Task: estimate the AMSET (on r2SCAN's bands) result for AgZnInSe3 (space group Cm).
Answer: mobility of electrons in the cell 925.8 cm²/(V s) and mobility of holes in the cell 37.9 cm²/(V s)

Task: estimate the AMSET (on r2SCAN's bands) result for chalcopyrite MgSiAs2 (space group I-42d) (light: lamp, lifetime: 1, gap: HSE06, bands: semilocal).
Answer: mobility of electrons in the cell 383.5 cm²/(V s) and mobility of holes in the cell 305.0 cm²/(V s)

Task: estimate the AMSET (on r2SCAN's bands) result for Ga3As2P (space group Imm2) (light: lamp, lifetime: 1, gap: HSE06, bands: semilocal).
Answer: mobility of electrons in the cell 4722.3 cm²/(V s) and mobility of holes in the cell 384.2 cm²/(V s)

Task: estimate the AMSET (on r2SCAN's bands) result for ordered In0.25Al0.75As (space group P-43m).
Answer: mobility of electrons in the cell 231.1 cm²/(V s) and mobility of holes in the cell 104.2 cm²/(V s)

Q: What does AMSET (on r2SCAN's bands) give for Cu2MgSnS4 (space group I-42m) (light: sun, lifetime: 1, gap: G0W0, bands: semilocal)?
A: The mobility of electrons in the cell is 516.9 cm²/(V s) and the mobility of holes in the cell is 41.5 cm²/(V s).

Q: What does AMSET (on r2SCAN's bands) give for MgHgZn2Te4 (space group I-4) (light: sun, lifetime: 1, gap: HSE06, bands: semilocal)?
A: The mobility of electrons in the cell is 382.2 cm²/(V s) and the mobility of holes in the cell is 42.6 cm²/(V s).

Q: What does AMSET (on r2SCAN's bands) give for Cu2MgGeSe4 (space group I-4) (light: sun, lifetime: 1, gap: HSE06, bands: semilocal)?
A: The mobility of electrons in the cell is 1437.5 cm²/(V s) and the mobility of holes in the cell is 72.8 cm²/(V s).

Task: estimate the AMSET (on r2SCAN's bands) result for Cu2InGaS4 (space group I-4) (light: 638, lifetime: 1, gap: HSE06, bands: semilocal).
Answer: mobility of electrons in the cell 732.3 cm²/(V s) and mobility of holes in the cell 30.6 cm²/(V s)

Q: What does AMSET (on r2SCAN's bands) give for ordered In0.375Al0.625As (space group P-4) (light: lamp, lifetime: 1, gap: HSE06, bands: semilocal)?
A: The mobility of electrons in the cell is 1568.0 cm²/(V s) and the mobility of holes in the cell is 145.9 cm²/(V s).

Task: estimate the AMSET (on r2SCAN's bands) result for TeS7 (space group P2_12_12_1) (light: 450, lifetime: 1, gap: HSE06, bands: semilocal).
Answer: mobility of electrons in the cell 30.2 cm²/(V s) and mobility of holes in the cell 14.8 cm²/(V s)

Task: estimate the AMSET (on r2SCAN's bands) result for CdZn4Te5 (space group R3m) (light: 520, lifetime: 1, gap: HSE06, bands: semilocal).
Answer: mobility of electrons in the cell 695.8 cm²/(V s) and mobility of holes in the cell 96.6 cm²/(V s)

Q: What does AMSET (on r2SCAN's bands) give for MgSnSb2 (space group I-42d)?
A: The mobility of electrons in the cell is 2254.2 cm²/(V s) and the mobility of holes in the cell is 306.8 cm²/(V s).

Task: estimate the AMSET (on r2SCAN's bands) result for ZnGaAlAs2Se (space group P3m1).
Answer: mobility of electrons in the cell 1542.2 cm²/(V s) and mobility of holes in the cell 197.2 cm²/(V s)

Task: estimate the AMSET (on r2SCAN's bands) result for LiBaSr2Sc2GaAs2O5 (space group Imma).
Answer: mobility of electrons in the cell 10.5 cm²/(V s) and mobility of holes in the cell 13.4 cm²/(V s)

Task: estimate the AMSET (on r2SCAN's bands) result for zinc telluride (ZnTe) (space group R3m) (light: 520, lifetime: 1, gap: HSE06, bands: semilocal).
Answer: mobility of electrons in the cell 841.5 cm²/(V s) and mobility of holes in the cell 80.4 cm²/(V s)

Q: What does AMSET (on r2SCAN's bands) give for CdZn2Te3 (space group Cmc2_1) (light: lamp, lifetime: 1, gap: HSE06, bands: semilocal)?
A: The mobility of electrons in the cell is 652.5 cm²/(V s) and the mobility of holes in the cell is 54.0 cm²/(V s).

Q: What does AMSET (on r2SCAN's bands) give for Ga6AlAs7 (space group I-4m2)?
A: The mobility of electrons in the cell is 5639.4 cm²/(V s) and the mobility of holes in the cell is 290.4 cm²/(V s).

Task: estimate the AMSET (on r2SCAN's bands) result for TlPbOI (space group C2/m) (light: 405, lifetime: 1, gap: HSE06, bands: semilocal).
Answer: mobility of electrons in the cell 15.6 cm²/(V s) and mobility of holes in the cell 1.3 cm²/(V s)

Task: estimate the AMSET (on r2SCAN's bands) result for SbI2Cl (space group P-1) (light: 405, lifetime: 1, gap: HSE06, bands: semilocal).
Answer: mobility of electrons in the cell 5.7 cm²/(V s) and mobility of holes in the cell 4.1 cm²/(V s)

Task: estimate the AMSET (on r2SCAN's bands) result for LiGa2SbSe2 (space group I-4m2) (light: sun, lifetime: 1, gap: HSE06, bands: semilocal, shift: 0.8) (remark: with an input set by hand).
Answer: mobility of electrons in the cell 690.7 cm²/(V s) and mobility of holes in the cell 138.5 cm²/(V s)

Task: estimate the AMSET (on r2SCAN's bands) result for chalcopyrite CdGeP2 (space group I-42d) (light: lamp, lifetime: 1, gap: HSE06, bands: semilocal).
Answer: mobility of electrons in the cell 2412.1 cm²/(V s) and mobility of holes in the cell 405.1 cm²/(V s)

Task: estimate the AMSET (on r2SCAN's bands) result for ordered ZnTe0.5Se0.5 (space group R3m).
Answer: mobility of electrons in the cell 498.9 cm²/(V s) and mobility of holes in the cell 141.1 cm²/(V s)

Q: What does AMSET (on r2SCAN's bands) give for HgZn2In4Se9 (space group P1)?
A: The mobility of electrons in the cell is 284.3 cm²/(V s) and the mobility of holes in the cell is 28.4 cm²/(V s).

Q: What does AMSET (on r2SCAN's bands) give for ZnGa2SnN4 (space group Pmn2_1) (light: 520, lifetime: 1, gap: HSE06, bands: semilocal)?
A: The mobility of electrons in the cell is 1996.5 cm²/(V s) and the mobility of holes in the cell is 87.5 cm²/(V s).